Computed values

gaseous Si(allyl)Me3 (name: (allyl)trimethylsilane) was studied in binary-encounter-Bethe (BEB) theory on Hartree-Fock orbitals with an ωB97M-V threshold (remark: not checked against measurements), where its total electron-impact ionization cross section at 70 eV equals 19.2 Å², its total electron-impact ionization cross section at 100 eV equals 18.6 Å², its total electron-impact ionization cross section at 200 eV equals 14.5 Å², its total electron-impact ionization cross section at 500 eV equals 8.39 Å² and its total electron-impact ionization cross section at 1000 eV equals 5.06 Å².
the gas-phase reaction Mo(C2H4)(CO)5 → Mo(C2H4)(CO)4 + CO was studied in a collision-limit estimate on r2SCAN-D4//PBE0-D3(BJ) (remark: not checked against measurements), where its log10 of an upper bound on the high-pressure rate constant in s⁻¹ (200 °C) equals 1.3, its log10 of an upper bound on the high-pressure rate constant in s⁻¹ (300 °C) equals 4.3 and its log10 of an upper bound on the high-pressure rate constant in s⁻¹ (400 °C) equals 6.4.
titanium-doped tetragonal-phase ZrO₂ (P42/nmc), doping level 6.25% of cation sites (Zr₃₀Ti₂O₆₄ SQS supercell, one configuration, matched to the polar phase's (001) plane at 0% biaxial strain, own lowest-energy orientation) was studied in HSE06 on r2SCAN+rVV10 geometries (remark: the same calculation in r2SCAN+rVV10 missed its lab check), where its energy relative to the polar Pca21 film equals 19.6 meV per formula unit.
Ruᵢ in rutile TiO₂ was studied in r2SCAN (remark: the spin is unsure; a lower state may be missing), where its unpaired electrons (charge +6) equals 2, its unpaired electrons (charge +5) equals 3, its unpaired electrons (charge +4) equals 2, its unpaired electrons (charge +3) equals 1, its unpaired electrons (charge +2) equals 0.0 and its unpaired electrons (charge +1) equals 1.
gaseous TaI2 (name: tantalum diiodide) was studied in binary-encounter-Bethe (BEB) theory on Hartree-Fock orbitals with an ωB97M-V threshold (remark: not checked against measurements; Hartree-Fock's electronic state may differ from DFT's; a ground state's spin is unsure), where its total electron-impact ionization cross section at 50 eV equals 16.5 Å², its total electron-impact ionization cross section at 70 eV equals 16.2 Å², its total electron-impact ionization cross section at 100 eV equals 14.7 Å², its total electron-impact ionization cross section at 200 eV equals 10.8 Å², its total electron-impact ionization cross section at 500 eV equals 5.94 Å² and its total electron-impact ionization cross section at 1000 eV equals 3.51 Å².
the gas-phase dissociative electron attachment e⁻ + ZrCl4(NMe3) → ZrCl3(NMe3)⁻ + Cl was studied in PBE0-D3(BJ)//ωB97X-D3(BJ) (remark: not checked against measurements; a ground state's spin is unsure), where its thermochemical threshold energy at 0 K equals 4.01 eV.
The reaction Hf(OtBu)4 → Hf(OtBu)3* + OtBu* (Hf(OtBu)4 = tetrakis(tert-butoxo)hafnium) at a full inhibitor layer of (dimethylamino)trimethylsilane (bound by SiMe3(NMe2) → SiC5H14N* + ½ H2; 1.9 per nm²), less one molecule per cell, on bare ruthenium(0001) (A = 1.57 nm² per cell) was studied in r2SCAN+rVV10 (remark: not checked against measurements), where its reaction energy (from the separated reactants to the adsorbed products) equals -0.45 eV.
An In atom (with a share of the trapped electrons; neighbours O at 2.15, 2.17, 2.20 and 2.34 Å; nearest metal In at 2.85 Å; 2.62 Å from the defect) at interstitial H (charge -1; as a hydroxyl; nearest metals Ga at 2.4 Å, In at 2.6 Å, In at 2.6 Å, In at 2.6 Å and In at 2.9 Å) in amorphous multicomponent oxide with In, Ga and Zn cations in a mole ratio of 2:2:1 was studied in LAK on r2SCAN geometries (remark: such values missed their lab check, which had only other elements; a learned potential made the glass; it may ionize in a larger cell; metals trap two of the electrons, and in HSE06 such forms are almost never as stable as charge +1), where its quadrupole coupling C_Q of ¹¹⁵In equals 147 MHz and its field-gradient asymmetry η equals 0.24.
An O atom (neighbours Ga at 1.87 Å (which has 4 O), Zn at 1.89 Å (4 O), Zn at 1.96 Å (4 O); 2.54 Å from the defect) at an O vacancy (charge 0; the missing O was bonded to 1 In and 3 Zn; nearest metals In at 1.6 Å, Zn at 1.8 Å, Zn at 2.2 Å, Zn at 2.6 Å and In at 3.2 Å) in amorphous InGaZnO4 was studied in HSE06 ΔSCF on r2SCAN geometries (remark: not checked against measurements; a learned potential made the glass), where its core-level O 1s binding-energy shift (relative to its element's mean in the defect-free film) equals -0.45 eV.
thermal ALD of NiSi on Ni/Si-terminated NiSi(111) from Ni(CH2CHCH2)Cp, then SiHCl3, then H2 (doses: 10 Pa for 2 s then 100 Pa for 10 s then 100 Pa for 10 s, with 5 s purges) was studied in a mean-field microkinetic model on optB88-vdW//rev-vdW-DF2 (worse than guessing on published processes) (remark: this model missed its lab check; the model has no sink for the precursor's carbon, so any that stays limits growth; some by-products' volatility is assumed; no growth of NiSi, with solid C favoured; that may be false, as this functional puts deposition too far uphill; not yet steady), where its net Ni growth per cycle (200 °C) equals 0.064 atoms/nm² and its net Si growth per cycle (200 °C) equals 0.032 atoms/nm².
Within rev-vdW-DF2, Ni(PF3) adsorbed on Si-terminated NiSi2(111) (remark: this method missed its lab check) is found to have a formation energy (against Ni(s), HF(g), PH3(g) and H2(g)) of -3.04 eV.
hydroxylated monoclinic HfO₂(1̄11) (2.3 terminal OH and 2.3 bridging OH per nm²) with adsorbed Si₂Cl₆ (coverage 0.76 per nm², reacted: split into Si2Cl5 (on Hf and O) and Cl (on Hf), 1 Si-Cl bond opened) was studied in ωB97M-V//r2SCAN+rVV10 (remark: not checked against measurements; other products may be lower), where its reactive adsorption energy from the gas (negative if exothermic) equals -3.04 eV.